DFT results

1. gas-phase proton-transfer reaction ZnCl2 + HCOOH → Zn(HCOO)Cl + HCl: transition-state theory with Eckart tunneling on PBE0-D3(BJ)//ωB97X-D3(BJ) (remark: the same calculation in ωB97M-V missed its lab check on rates) log10(k_∞/cm³ molecule⁻¹ s⁻¹) at 100 °C -14.9, log10(k_∞/cm³ molecule⁻¹ s⁻¹) at 200 °C -14.5, log10(k_∞/cm³ molecule⁻¹ s⁻¹) at 300 °C -14.2, log10(k_∞/cm³ molecule⁻¹ s⁻¹) at 400 °C -14.0
2. gaseous LaCl2(NEtMe), name: dichloro(ethylmethylamido)lanthanum: ωB97X-D3(BJ) net Hirshfeld charge on the La atom 0.89 e, Hirshfeld partial charge on each chlorine atom -0.36 e, net charge on the NEtMe moiety from Hirshfeld population analysis -0.17 e
3. the reaction EtCpH* → (EtCp)* + H* on Al/Ni-terminated NiAl(110), EtCpH: 1-ethylcyclopentadiene: r2SCAN+rVV10//rev-vdW-DF2 (remark: the same calculation in rev-vdW-DF2 missed its lab check) E_TS − E_IS, with the adsorbed reactant as initial state 0.58 eV, transition-state energy relative to the gas-phase reactant -0.34 eV
4. gaseous [YH3]2: PBE0-D3(BJ) dipole moment of the molecule, μ 0.00 D, E(HOMO) -7.02 eV, calculated HOMO–LUMO gap 5.33 eV, zero-point vibrational energy 93.0 kJ mol⁻¹, S°_298 295 J/(mol K), harmonic wavenumber of the most intense infrared absorption 1413 cm-1
5. Si3Ge (space group P-4m2) in which Bi replaces 2.08% of the Si atoms (7.5×10²⁰ cm⁻³), ordered alloy, periodic array of neutral dopants, site beside 2 Si and 2 Ge, at the undoped r2SCAN lattice, site symmetry mm2, no spin-orbit coupling: TASK on r2SCAN geometries (remark: not checked against measurements; another form is close in energy, and other methods may prefer it; the sampled k-points may miss some valleys) Fermi level relative to the conduction band minimum 0.385 eV
6. Mo(110), with half a layer of O in threefold hollows (2×1), O atom (in C5O5W; bonded to C; O-C 1.15 Å; one of 3 alike) of reacted W(CO)6 (split into C5O5W (on Mo and O) and CO (on Mo)), coverage 0.89 per nm²: PBEsol ΔSCF on r2SCAN+rVV10 geometries (remark: its lab check passed, but had no case like this; other products may be lower) Fermi-referenced O 1s XPS binding energy calibrated to a single measured peak 532.51 eV
7. Si3Ge:P (host space group P-4m2, [P] = 7.5×10²⁰ cm⁻³, 2.08% of Si sites), ordered alloy, periodic array of neutral dopants, site beside 4 Si, at the undoped r2SCAN lattice, site symmetry -42m: r2SCAN meta-GGA (remark: not checked against measurements; another form is close in energy, and other methods may prefer it; rough, as the carriers share unlike valleys) ⟨Δa/a⟩ expected on full cell relaxation -0.136 %, stress-free strain along c -0.105 %, strain normal to the c axis if the cell were allowed to relax -0.152 %, solute lattice expansion coefficient (linear strain per solute number density) -1.80 Å^3, calculated bandgap variation arising from impurity-induced lattice strain alone -0.011 eV
8. amorphous gallium-zinc oxide (1:5 Ga:Zn), Zn atom (neighbours O at 1.93, 1.95, 1.96 and 2.02 Å; nearest metal Ga at 2.93 Å; 2.79 Å from the defect) at an O vacancy (charge +1; the missing O was bonded to 1 Ga and 2 Zn; nearest metals Ga at 1.8 Å, Zn at 2.0 Å, Zn at 2.7 Å, Zn at 2.8 Å and Zn at 2.8 Å): r2SCAN meta-GGA (remark: not checked against measurements; a learned potential made the glass; the isotropic part lacks core polarization; this form is never the stable one in HSE06) a_iso(⁶⁷Zn) -10.6 MHz, smallest-magnitude principal component of the zinc-67 hyperfine interaction -9.8 MHz, intermediate-magnitude principal value of the ⁶⁷Zn hyperfine tensor -10.7 MHz, largest-magnitude principal value of the ⁶⁷Zn hyperfine tensor -11.1 MHz
9. InGaZnO4 (amorphous, low density, 5.53 g/cm³), O atom (neighbours Zn at 1.95 Å (which has 4 O), Zn at 2.11 Å (4 O), In at 2.11 Å (6 O), In at 2.13 Å (5 O); 2.34 Å from the defect) at interstitial H (charge -1; as H on metal; nearest metals Zn at 1.6 Å, Zn at 1.7 Å, Zn at 2.9 Å, Zn at 3.1 Å and In at 3.3 Å): LAK on r2SCAN geometries (remark: such values missed their lab check; a learned potential made the glass; usually not the lowest form at this charge; the sign means little, as η is near 1) ¹⁷O quadrupolar coupling constant C_Q -1.72 MHz, EFG tensor asymmetry 0.95
10. reaction [Fe(OH)3(H2O)]⁻(aq) ⇌ [Fe(OH)4]²⁻(aq) + H⁺(aq): r2SCAN-D4/SMD//B3LYP-D4 with 12 explicit outer waters (remark: the same calculation in ωB97M-V/SMD missed its lab check; the method's mean absolute error on like measurements is 2.6 log units) −log₁₀ K_a (T = 25 °C) 11.5
11. 2H-MoS2 (P63/mmc), interstitial Ta: DD-RSH-CAM (remark: a lower state may be missing; spin-orbit coupling matters here, and is left out; a less sure level; less sure for a partly filled d or f shell; a charge may not be stable; this method missed its lab check) (+3/+2) defect level above the top of the valence band 0.13 eV, (+3/+2) defect level below the bottom of the conduction band 1.33 eV, (+2/+1) defect level above the top of the valence band 1.03 eV, (+2/+1) defect level below the bottom of the conduction band 0.44 eV, (+1/0) defect level above the top of the valence band 1.12 eV, (+1/0) defect level below the bottom of the conduction band 0.35 eV
12. NH_ads → H_ads + N_ads on the (10-11) surface of ruthenium: r2SCAN+rVV10//rev-vdW-DF2 (remark: not checked against measurements) reaction energy for separately adsorbed reactants and products -0.09 eV